Computed values

Task: estimate the r2SCAN result for MnCoPtAl in F-43m.
Answer: DOS within ~0.4 eV of E_F 0.241 states/eV per atom, spin polarization near E_F 51.71 % and maximum site-projected spin moment 3.623 μB

Task: estimate the r2SCAN+rVV10 result for the (110) surface of CsBH4 in F-43m (12.8 Å film).
Answer: E_vac − E_CBM 0.81 eV

Task: estimate the PBEsol result for Fe9Se4S4 in I4/mmm (remark: doubtful).
Answer: formation energy per atom -0.35 eV per atom

Q: What does r2SCAN give for a neutral Al antisite on the Co site (Al_Co) (13-fold site) in Co2Cu2Al3 in Cm (35-atom cell, chemical potentials of the pure elements)?
A: The formation enthalpy is 0.79 eV.

Q: What does LDA give for Sc2InN3(100) surface in P4/nmm (9.6 Å thick layer)?
A: The electron work function is 3.94 eV.

Q: What does r2SCAN+D3(BJ) give for Hf2TiS4Se2 in C2/m?
A: The hole effective mass m_h* harmonically averaged over directions is 0.263 mₑ.

Q: What does r2SCAN give for YSc2InN in P4/mmm?
A: The DOS within ~0.4 eV of E_F is 0.472 states/eV per atom.

Q: What does r2SCAN+D3(BJ)-ATM give for a neutral missing Cs atom (v_Cs) in CsAgZrF6 in P312 (54 atoms/cell)?
A: The total magnetic moment per cell is 1 μB and the maximum site-projected spin moment is 0.129 μB.

Q: What does HSEsol give for BaV2O6(010) surface in P21/c (10.6 Å thick layer)?
A: The E_vac − E_CBM is 4.01 eV.

Task: estimate the MACE-MPA-0 (machine-learned potential) result for Al incorporated on the Mn sublattice (Al_Mn) in MnGa4 in Im-3m (substituted fraction x = 1/8).
Answer: energy of substitution 2.67 eV

Task: estimate the r2SCAN result for a neutral missing P atom (v_P) (site 2 of 2) in In3Ga5P2As6 in P1 (32 atoms/cell).
Answer: average outward movement of the atoms coordinating the defect site -0.128 Å and maximum displacement of a host atom from its unrelaxed position 0.911 Å

Q: What does r2SCAN give for a neutral missing As atom (v_As) in MnRu2As in P4/mmm (32 atoms/cell)?
A: The DOS within ~0.4 eV of E_F is 0.489 states/eV per atom, the spin polarization near E_F is 58.94 %, the total magnetic moment per cell is 27.23 μB and the maximum site-projected spin moment is 3.656 μB.

Q: What does PBEsol give for Sc4LiAg3Se8 in I-4?
A: The hole effective mass m_h* harmonically averaged over directions is 0.474 mₑ and the alloy formation enthalpy from the P-421m parent compounds ScAgSe2 and ScLiSe2 is 1.557 meV atom⁻¹.

In experiments on SnS (Pnma), the ionisation energy is 4.71 eV (single crystal, 300 K, XPS).
Q: What does r2SCAN give for SnS(110) surface in P4/nmm (8.8 Å thick layer)?
A: The ionization potential is 4.81 eV.

Task: estimate the r2SCAN result for Sc2TiVO6 in R3 (remark: not the ground state).
Answer: formation energy per atom -3.40 eV per atom

Task: estimate the PBEsol result for Y2Hf2N3(010) surface in C2/m (5.0 Å thick layer).
Answer: calculated band gap 0.00 eV

Task: estimate the r2SCAN result for a neutral missing Pd atom (v_Pd) (site 2 of 4) in Ba2Pd3As3 in Immm (32 atoms/cell).
Answer: average outward movement of the atoms coordinating the defect site 0.083 Å and maximum displacement of a host atom from its unrelaxed position 0.114 Å

Q: What does HSE06 give for Zr4Ag(101) surface in I4/mmm (9.4 Å thick layer)?
A: The calculated band gap is 0.00 eV.

Q: What does r2SCAN give for V4GeSiN2 in P-6m2?
A: The DOS within ~0.4 eV of E_F is 0.741 states/eV per atom.

Task: estimate the HSE06 result for fluorite-type PtSn2(311) surface in Fm-3m (7.8 Å thick layer).
Answer: calculated band gap 0.00 eV

Q: What does LAK give for In3AlN3P(010) surface in Cm (10.7 Å thick layer)?
A: The E_vac − E_CBM is 4.03 eV.

Q: What does PBEsol+DMFT give for ScNiP(100) surface in Pnma (6.3 Å thick layer)?
A: The largest persistent d-electron local moment in the paramagnet is 0.081 μB, the largest instantaneous d-shell magnetic moment is 0.998 μB and the mass enhancement factor is 1.102.

Q: What does LDA give for the (10-11) surface of PdCu2Sn4 in R-3m (3.7 Å film)?
A: The surface energy per unit area is 0.94 J m-2.

Q: What does PBEsol give for Fe incorporated on the Al sublattice (Fe_Al) in rock salt AlN (substituted fraction x = 1/16) (remark: doubtful)?
A: The energy of substitution is 3.50 eV.